Computed values

(223) cobalt surface (Fm-3m), unreconstructed (111) vicinal; RPBE on rescaled PBEsol geometries (remark: not checked against measurements); work function 4.52 eV [experiment: Co (fcc, Fm-3m): work function = 5 eV]
copper (Fm-3m), (100) cleavage with As replacing Cu atoms at the fracture plane, arsenic sheet concentration 3.92/nm², equivalent to 1 in every 4 primitive planar cells, neutral supercell, split at an interlayer distance of 1.79 Å and then relaxed, As on the exposed face; r2SCAN; work function (of the face with As) 4.46 eV